First-principles data

Fe5Pt4 (I4/mmm) was studied in PBEsol, where its density of states within about 0.4 eV of the Fermi level equals 1.070 states/eV per atom, its spin polarisation near the Fermi level equals -33.40 % and its largest spin moment on one atom equals 2.741 μB. Within r²SCAN, a neutral Cl monovacancy in Cs2TlTiCl6 (R-3) (calculated in a cell of 30 atoms) is found to have a net spin moment of the cell of 4 μB and a largest spin moment on one atom of 1.256 μB. La4PtPd3 (Pmm2) was studied in r²SCAN, where its density of states within about 0.4 eV of the Fermi level equals 0.748 states/eV per atom. A neutral Nb monovacancy (site 1 of 3) in TaNb3C2 (Pmn2_1) (24-atom simulation cell, with respect to the elemental phases) was studied in PBEsol, where its defect formation energy equals 5.09 eV. Within r²SCAN, the (110) surface plane of ZrCd (P4/nmm) (film thickness 4.3 Å) is found to have a density of states within about 0.2 eV of the Fermi level of 1.074 states/eV per atom. Within PBEsol, the (110) surface plane of BaRu2O8 (C2/m) (film thickness 9.4 Å) is found to have a work function of 5.64 eV. The (11-20) surface plane of LaCuS2 (P3m1) (film thickness 10.1 Å) was studied in r²SCAN+rVV10, where its surface energy equals 0.68 J/m². A neutral interstitial B atom in Ta5Nb2MoC8 (C2/m) (calculated in a cell of 32 atoms) was studied in r²SCAN+SOC, where its density of states within about 0.4 eV of the Fermi level equals 0.284 states/eV per atom. Mn4Al13Si4 (I-4m2) was studied in r²SCAN+rVV10 (remark: doubtful: the run may have ended in a false, metastable or unconverged electronic or spin state), where its largest spin moment on one atom equals 0.698 μB. A neutral Ca monovacancy in Ca2BiTaO6 (R-3) (30-atom simulation cell, with respect to the elemental phases) was studied in MACE-MPA-0 (machine-learned potential), where its defect formation energy equals 5.89 eV. Within MS-B86bl, substitutional Zn on the Fe site (site 2 of 2) in MnFe6Ge (P-6m2) (1/18 substitution) (remark: doubtful: it includes the strain energy of another functional's geometry) is found to have a substitution energy of 4.36 eV. The (11-20) surface plane of Al2PAs (P-6m2) (film thickness 7.3 Å) was studied in LDA (remark: doubtful), where its work function equals 5.67 eV. Substitutional Al on the Ni site in NbNi2 (Fd-3m) (1/16 substitution) was studied in HSEsol, where its density of states within about 0.4 eV of the Fermi level equals 0.947 states/eV per atom. WMo3S6Te2 (Pm) was studied in vdW-DF3-opt2, where its calculated widest gap near the Fermi level equals 0.754 eV and its calculated gap between filled and empty levels equals 0.754 eV. Within r²SCAN, Sn2BiSb3Te8 (Cm) is found to have a calculated widest gap near the Fermi level of 0.464 eV and a calculated gap between filled and empty levels of 0.464 eV. SrCa5Zn6 (Cmmm) was studied in PET-OMat-S (machine-learned potential), where its shear modulus (Hill average) equals 20.07 GPa, its Young's modulus (Hill average) equals 49.05 GPa, its Poisson's ratio (Hill average) equals 0.222, its longitudinal speed of sound in a polycrystal equals 3.930 km/s, its transverse speed of sound in a polycrystal equals 2.349 km/s and its elastic Debye temperature equals 261.6 K. Within WC, a (110) film of MgIrZn (about 9 Å thick) is found to have a density of states within about 0.2 eV of the Fermi level of 0.592 states/eV per atom. Li2TlAsSe2S2 (Fmm2) was studied in HSE06, where its energy of mixing from Li2TlAsS4 and Li2TlAsSe4 in the I-42m structure equals 4.088 meV/atom. Within SevenNet-l3i5 (machine-learned potential), Fe5Co7 (P3m1) is found to have an energy of formation of 0.00 eV per atom. Within PBEsol, Te substituting for Se (site 2 of 4) in MgCd5Se6 (R3) (1 in 12) is found to have a substitution energy of 0.47 eV. Within SevenNet-0 (machine-learned potential), substitutional Sr on the Ba site (site 1 of 2) in Ba3Hf2InO9 (P-3m1) (1/6 substitution) (remark: doubtful) is found to have a substitution energy of 0.11 eV. Substitutional As on the O site in delafossite ScCuO2 (R-3m) (with 3.85% arsenic) was studied in r²SCAN, where its net spin moment of the cell equals 1 μB and its largest spin moment on one atom equals 0.172 μB. Within LDA (VWN), WTaMoRu5 (Cm) is found to have a density of states within about 0.4 eV of the Fermi level of 0.890 states/eV per atom. Within SG4, the (001) surface plane of Ca3Ir4Sn4 (I-43m) (film thickness 8.0 Å) is found to have a work function of 4.20 eV.